DFT results

crystal & symmetry & case & theory & remark & result & lab value \\
\hline
WS2 & P-6m2 & at 1 GPa & vdW-DF-cx & - & calculated direct gap E$_{g}$,dir 1.926 eV & WS2 (phase not stated) at ambient pressure: smallest direct gap = 1.93 eV (single crystal, 5 K, exciton transition at K point, optical absorption) \\
CdSb2 & I4122 & - & MS-B86bl & - & E$_{f}$ 0.0 eV per atom & - \\
C12H12S4 & P21/c & at 2 GPa & r2SCAN+D3(BJ) & without LO-TO splitting & highest optical phonon frequency at Γ 3131 cm-1 & - \\
Pd$_{2}$Cu$_{2}$Ag$_{3}$ & Cm, monoclinic & - & vdW-DF3-opt1 & - & calculated band gap 0.0 eV & - \\
Ti4MoCN2 & P-6m2 & - & AM05 & - & electronic density of states near the Fermi level (within about 0.2 eV) 0.567 states/eV per atom & - \\
rocksalt ScBi & Fm$\bar{3}$m, cubic & - & r2SCAN & - & volume 27 Å³/atom & - \\
TiTa$_{2}$VS$_{8}$ & P2/m, monoclinic & fixed HfTa$_{2}$VS$_{8}$ cell & HSE06+D3(BJ) & - & electronic density of states near the Fermi level (within about 0.4 eV) 0.215 states/eV per atom; spin polarization near E$_{F}$ -4.39 %; maximum atom-resolved spin moment 1.778 μB & - \\
RbPbRhF6 & F-43m & - & HSE06 & - & conduction-band effective mass 0.68 m_0 & - \\
Ni$_{2}$Al & I4/mmm, tetragonal & - & LDA & - & K$_{0}$ 203 GPa & - \\
C$_{14}$H$_{9}$I & Pnma, orthorhombic & external pressure of 3 GPa & vdW-DF2 & - & calculated band gap 2.1 eV & - \\
PdGeS2Se & C2/m & - & LDA & - & conduction-band effective mass 0.36 m_0 & - \\
Fe$_{4}$CoGa$_{2}$ & R$\bar{3}$m, rhombohedral & - & r2SCAN & - & net spin moment 1.5 μB/atom & - \\
CoNiCuAl$_{2}$ & P3m1, trigonal & external pressure of 3 GPa & HSE06 & - & electronic density of states near the Fermi level (within about 0.2 eV) 0.350 states/eV per atom & - \\
Pt2Hg3Se2Te3 & C2/m & - & PBEsol & - & volume 23 Å³/atom & - \\
ordered Cd$_{0.75}$Zn$_{0.25}$Se$_{0.75}$Te$_{0.25}$ & Pm, monoclinic & - & Stillinger-Weber (force field) & - & K$_{0}$ 55 GPa & - \\
zincblende Sn$_{0.5}$Ge$_{0.5}$ & - & - & r2SCAN & - & volume 29 Å³/atom & - \\
Na$_{2}$NiH$_{4}$ & I4/mmm, tetragonal & - & r2SCAN & - & electronic density of states near the Fermi level (within about 0.2 eV) 0.134 states/eV per atom; single-crystal elastic constant C13 24.42 GPa; single-crystal elastic constant C33 54.24 GPa; single-crystal elastic constant C44 26.32 GPa & - \\
CoPt$_{6}$Cu$_{5}$ & Immm, orthorhombic & - & PBEsol & - & electronic density of states near the Fermi level (within about 0.4 eV) 0.983 states/eV per atom; spin polarization near E$_{F}$ -22.94 %; maximum atom-resolved spin moment 2.020 μB & - \\
LaMnSbO$_{6}$ & P312, trigonal & external pressure of 9 GPa & PBEsol+U & - & maximum atom-resolved spin moment 2.820 μB & - \\
ordered InSe$_{0.5}$S$_{0.5}$ & R3m, rhombohedral & - & HSE06@PBE & - & calculated band gap 1.2 eV & - \\
CdI3 & C2 & +2.4% biaxial strain in the (100) plane & rev-vdW-DF2 & - & calculated direct gap E$_{g}$,dir 2.018 eV & - \\
Ni2CoCuIn2 & P3m1 & +1.5% biaxial strain in the (0001) plane & PBEsol & - & relative change in the (0001) interplanar spacing -0.851 % & - \\
VRh$_{8}$ & I4/mmm, tetragonal & external pressure of 3 GPa & HISS & - & calculated band gap 0.0 eV & - \\
W2S3Se & R3m & R3m order with 20% unlike pairs & LDA & - & calculated band gap 0.4 eV & - \\
CaSc$_{2}$FeO$_{6}$ & R$\bar{3}$, rhombohedral & - & sX-LDA & - & calculated band gap 1.2 eV & - \\
C2H4N2S2 & P21/c & at 4 GPa & GW (G0W0 from r2SCAN) & - & calculated direct gap E$_{g}$,dir 3.840 eV & - \\
MoCr$_{3}$Al$_{2}$C$_{2}$ & P3m1, trigonal & - & PBEsol & without LO-TO splitting & highest optical phonon frequency at Γ 697 cm-1 & - \\
CN6O & Pnma & at 1 GPa & r2SCAN+D3(BJ) & - & distance from oxygen to the furthest atom in its first coordination sphere 1.217 Å; volume strain ε$_{V}$ -5.868 % & - \\
ordered Hf$_{0.5}$Zr$_{0.5}$Ta$_{2}$MoC$_{3}$ & Pm, monoclinic & +1.5% isotropic strain within the (010) plane & r2SCAN-L & - & electronic density of states near the Fermi level (within about 0.4 eV) 0.298 states/eV per atom & - \\
ReSTe & F$\bar{4}$3m, cubic & - & HSE06 & - & calculated direct gap E$_{g}$,dir 1.158 eV & - \\
Sc2In2P3F3 & C2 & - & HSE06 & - & distance from phosphorus to the closest atom in its first coordination shell 2.441 Å; distance from phosphorus to the furthest atom in its first coordination sphere 2.703 Å & - \\
NiAs-type AlAs & - & -1% isotropic strain within the (0001) plane & LDA & - & electronic density of states near the Fermi level (within about 0.2 eV) 0.217 states/eV per atom; ⟨v$_{F}$⟩ 6.427 10⁵ m/s; E$_{strain}$ 1.396 meV per atom; half-trace of the in-plane stress tensor (compression negative) -1.573 GPa & - \\